Computed values

[DFT-r2SCAN] W (space group Pm-3n), Pd migration by the interstitial mechanism: QTAIM charge of Pd in the ground-state configuration = -1.11 e, μ(Pd) in the lowest-energy state = 0 μ_B, defect-induced volume change upon relaxation, lowest-energy state = 22.0 Å³, d_min(Pd-W) in the lowest-energy configuration = 2.33 Å